{"compound": "Zr₂Ir₂Cu", "space_group": "#15", "method": "r2SCAN", "formation energy from the elements [eV/atom]": -0.7}